ordered Hf0.5Zr0.5O2 in Pc, point defect N(i), spin magnetic moments of 1 and 0 μB in charge states 0 and -1, respectively by r²SCAN (remark: one vibration describes it poorly; the host also self-traps holes; such barriers missed their lab check, and real ones can be far lower) → Marcus capture barrier (hole capture at charge -1) 0.02 eV
Ir-on-Ir(211) thermal ALD with an Ir(EtCp)(1,5-cyclooctadiene) half-cycle followed by the N2H4 half-cycle, doses: 10 Pa for 2 s then 100 Pa for 10 s, with 5 s purges, cod: 1,5-cyclooctadiene by a mean-field microkinetic model on r²SCAN+rVV10//rev-vdW-DF2 (worse than guessing on published processes) (remark: this model missed its lab check; every site acts as a step edge in the model; the precursor already loosens a ligand as it lands; the model has no sink for the precursor's carbon, so any that stays limits growth; self-limited growth) → net Ir growth per cycle (400 °C) 1.1 atoms/nm²
gaseous RuH2Cl, name: chlorodihydridoruthenium by binary-encounter-Bethe (BEB) theory on G0W0 levels//ωB97X-D3(BJ) (remark: not checked against measurements; a species has a lower, rearranged form) → electron-impact ionization rate coefficient (Maxwellian electrons, kT = 2 eV) 4.7e-16 m³/s, electron-impact ionization rate coefficient (Maxwellian electrons, kT = 3 eV) 3.4e-15 m³/s, electron-impact ionization rate coefficient (Maxwellian electrons, kT = 5 eV) 2e-14 m³/s, electron-impact ionization rate coefficient (Maxwellian electrons, kT = 10 eV) 9e-14 m³/s
Se interface diffusion at the Rh(111) ∥ α-Al2O3(0001) CSL interface (Al-terminated), coincidence-site match of 3:1 surface cells, θ = 30°, Al2O3 strain -2.2%, -2.2% by RPBE (remark: the same calculation in r2SCAN missed its lab check; an idealized interface; the cell's two interfaces act on each other across the thin layer) → segregation energy from its most stable site in bulk Rh (negative if bound) -0.93 eV
OH⁻ cleavage TS of the Mo-O bond of the MoO3 cluster model MoO2(OH)-OMoO2OH in aqueous solution, 4 further explicit waters, etchant at 1 mol/L, hydrolysis; at this point: Mo-O breaks by B3LYP-D4/C-PCM → Mo-O distance (bond to the leaving group) 2.997 Å, magnitude of the imaginary frequency 56 cm-1
the gas-phase protolysis BClI2 + HI → BI3 + HCl by CCSD(T)//ωB97X-D3(BJ) → reaction enthalpy at 298 K 17.3 kJ/mol
amorphous Si3N4 terminated with 4.3 F and 4.3 NH per nm², surface N atom (bonded to H and 2 Si, and to Hf of the adsorbate; 0.7 Å below the adsorbate-free surface's top heavy atom) beside intact adsorbed Hf(NMe2)4, surface concentration Γ = 0.86 nm⁻² by HSE06 ΔSCF on r²SCAN+rVV10 geometries (remark: its lab check passed, but had no case like this; one small patch, and a learned potential made the glass; the surface is metastable, as it has a lower form) → core-level N 1s binding energy (from the vacuum level of the adsorbate-free surface, calibrated to one measured line) 403.16 eV, core-level N 1s binding-energy shift (relative to the substrate's own line) 0.25 eV
amorphous SiO2 with 1.4 free OH per nm², etch step (*O)3Si(OH) + HF(g) + NH3(g) → (*O)2SiF(OH) + *OH + NH3(g) (HF breaking the Si-O back bond, with NH3 as the proton's relay), at the Si that starts bonded to O at 1.62, O at 1.63, O at 1.65 and O at 1.66 Å, whose 1.66 Å bond breaks, 1.45 nm² cell by r²SCAN+rVV10 (remark: one patch of a glass that a learned potential made; one site of one small amorphous model; the saddle covers only a later part of the step; the saddle may be that of another motion; the surface is metastable, as it has a lower form) → calculated gap of the thin slab with its surface states (at the transition state) 5.17 eV
Ti2AlC in P63/mmc, vacancy-assisted magnesium migration, occupying the Al lattice site, associated with a missing Al atom by r²SCAN (remark: not checked against measurements; activation energies built on it missed their lab check) → migration barrier (within the (001) plane) 0.88 eV, top of the highest hop in which the guest moves (above the lowest guest-vacancy pair) 0.80 eV
hydroxyl-covered (0001) face of alpha-Al2O3 with 15.3 bridged OH groups/nm², band of the Ru-C stretch of C bonded to three C and Ru (mixed with the antisymmetric Ru-C stretch of CH bonded to two C and Ru; one mode per cell) at the reacting site after the step O-H* + Ru(EtCp)2 → O-Ru(EtCp)* + EtCpH, supercell cross-section 1.4 nm² by GGA-PBEsol (remark: not checked against measurements; the product may have lower forms) → infrared intensity (per cell, field normal to the surface) 0.0 km/mol
transition state for H diffusion into Mo(111), most weakly held atom of an adsorbed H layer, 15.5 atoms per nm² (8 per cell), remainder left on the surface, between the shallow (≤ 2.15 Å) and deeper (2.15–4.3 Å) minima, both lowest-energy sites by rev-vdW-DF2 (remark: the saddle leads to a state with another adatom moved) → largest displacement of a host atom (in the cell, from all its H atoms together) 0.21 Å, strain energy of the host lattice (in the cell, from all its H atoms together) 0.72 eV
addition of H2O to aqueous [Sb(H3SiO4)(OH)2] with loss of H⁺ to form [Sb(H2SiO4)(OH)2(H2O)]⁻, ligand, in any protonation state: silicate by ωB97M-V/SMD//B3LYP-D4 with 12 explicit outer waters (remark: this method missed its lab check; the method's mean absolute error on like measurements is 1.6 log units) → pKa at 25 °C 9.8, standard Gibbs energy of reaction at 25 °C 56.0 kJ/mol
amorphous indium gallium zinc oxide with an atomic ratio of In:Ga:Zn = 5:1:6, In atom (neighbours O at 2.08, 2.10, 2.18 and 2.35 Å; H at 1.78 Å; nearest metal Zn at 3.07 Å; 1.78 Å from the defect) at an O vacancy with one H 2.7 Å away (charge 0; as H on metal; the missing O was bonded to 2 In and 2 Zn; the metals nearest to the vacant site are In at 2.0 Å, Zn at 2.0 Å, In at 2.2 Å, Zn at 2.7 Å and Ga at 3.6 Å) by HSE06 on r²SCAN geometries (remark: a learned potential made the glass; this form is never the stable one in HSE06) → net s spin on the atom (in its PAW sphere) -0.003 electrons, net p spin on the atom (in its PAW sphere) 0.006 electrons, net d spin on the atom (in its PAW sphere) 0.007 electrons
amorphous In-Zn oxide (In:Zn = 5:1), O atom (bonded to 3 In and 1 Zn; 3.75 Å from the defect) at an O vacancy (charge 0; the missing O was bonded to 3 In and 1 Zn; nearest metals In at 2.0 Å, In at 2.2 Å, In at 2.5 Å, Zn at 3.3 Å and In at 3.5 Å) by HSE06 on r²SCAN geometries (remark: such values missed their lab check; a learned potential made the glass; it may ionize in a larger cell) → quadrupole coupling C_Q of ¹⁷O 2.67 MHz
free-standing 6-cation-layer film of hexagonal P-3m1 La2O3 with (0001) faces, 1 scandium in place of lanthanum per 53 Å² cell, second cation layer, clean surfaces, 2×2, Miller indices from a 3.9×3.9×6.1 Å cell by r²SCAN+rVV10 (remark: this method missed its lab check) → segregation energy from the film's middle (negative if favorable) -0.125 eV per Sc
GaN, (Fe(Ga) + V(N)) complex, spin magnetic moments of 5 and 4 μB in charge states +3 and +2, respectively, metastable in charge state +2 by HISS (remark: such values missed their lab check) → vertical emission energy if radiative (electron capture at charge +3) 2.34 eV, vertical photoionization energy (hole release from charge +3) 1.72 eV
ordered Ga0.125Al0.875N in Cm, point defect Sr(Al), ordered compound, not a random alloy, Wyckoff site 2a, 4 × N at d_avg = 1.90 Å by r²SCAN → Bader charge of the Sr atom (defect charge -1) 1.39 e
a Si dangling bond (backed by two Si and one O) near the interface of HfSiO4 on Si(001), 0.6 Å into the Si from interface 2, the lower (001) face of Si against HfSiO4, total charge -1, reaction: Si-H + H in a bond of the channel → bare Si + H2 by r²SCAN (remark: one path at one site in one model; the bonds that change differ from those named; the same calculation in HSE06 missed its lab check) → energy of the initial state relative to the neutral dangling bond alone, H2 in the gas and an electron at the conduction edge of Si -0.54 eV, energy of the transition state relative to the neutral dangling bond alone, H2 in the gas and an electron at the conduction edge of Si 0.65 eV, energy of the final state relative to the neutral dangling bond alone, H2 in the gas and an electron at the conduction edge of Si 0.24 eV
Pt on Si's site with added H near the interface of SiO2 on Si(001) (model 3), 3.4 Å into the Si from interface 1 by r²SCAN (remark: one site in one model; this method missed its lab check) → Pt-H bond length (charge state -1) 1.624 Å, harmonic Pt-H stretch wavenumber (charge state -1) 1933 cm-1, anharmonic Pt-H stretch wavenumber (charge state -1) 1828 cm-1, harmonic Pt-D stretch wavenumber (charge state -1) 1371 cm-1, anharmonic Pt-D stretch wavenumber (charge state -1) 1318 cm-1
amorphous indium gallium zinc oxide with an atomic ratio of In:Ga:Zn = 2:3:1, O atom (bonded to 1 In, 1 Ga and 2 Zn; 2.93 Å from the defect) at an O vacancy with one H 2.5 Å away (charge -1; as H on metal; the missing O was bonded to 2 Ga and 1 Zn; the metals nearest to the vacant site are Ga at 1.4 Å, Zn at 1.6 Å, Ga at 2.9 Å, Ga at 3.4 Å and Zn at 3.4 Å) by r²SCAN (remark: such values missed their lab check; a learned potential made the glass; metals trap two of the electrons, and in HSE06 such forms are almost never as stable as charge +1) → quadrupole coupling C_Q of ¹⁷O 1.89 MHz, field-gradient asymmetry η 0.64
RuAl(001)/PbTiO3(001)/RuAl(001) capacitor (P4mm film, Ru-terminated electrodes) under short-circuit boundary conditions, 16 cation-plane slab terminated by TiO2 at the bottom and PbO at the top, RuAl electrodes (CsCl structure type) strained in-plane to the film, abrupt interfaces, single domain, P up (away from the bottom interface) by r²SCAN+rVV10 (remark: not checked against measurements; the electrode is strained by up to 8.0%) → out-of-plane electric field in the film (negative if it opposes the polarization) -0.9 MV/cm
β-Ga2O3, (C(O) + Cl(O)) complex, charge 0, spin 1/2, on the O site with 3 Ga at a mean 1.91 Å and the O site with 4 Ga at a mean 2.01 Å, about Cs symmetry, nucleus: O with 3 Ga at 1.83 to 1.96 Å, 2.85 Å from the atom with the most spin, mean of 2 alike by HSE (remark: this charge is never the stable one) → isotropic ¹⁷O hyperfine coupling a -18.8 MHz, axial ¹⁷O hyperfine coupling b (A∥ = a + 2b) -4.25 MHz, quadrupole coupling eQVzz/h of ¹⁷O 6.51 MHz, field-gradient asymmetry η 0.10, net spin on the atom (in its Voronoi cell) 0.026 electrons, net s spin on the atom (in its PAW sphere) 0.002 electrons
encounter complex in the gas-phase protolytic reaction of Ga(C2H5)3 with CH3CH2OH yielding Ga(CH3CH2O)(C2H5)2 and C2H6, singlet state by PBE0-D3(BJ)//ωB97X-D3(BJ) (remark: not checked against measurements) → enthalpy at 298 K relative to the separated reactants -50.3 kJ/mol
Si(100)-(2×1) slab with one OH at the same end of every dimer in a row and one H at the opposite end, C atom (in a molecule with no bond to the surface; bonded to 2 N) of intact adsorbed 1,3-dimethylimidazol-2-ylidene, surface concentration Γ = 0.85 nm⁻² by r²SCAN+rVV10 (remark: the surface is metastable, as it has a lower form; at best metastable, as a reacted form is lower) → bond length C-N 1.36 Å, height above the adsorbate-free surface's top heavy atom 1.9 Å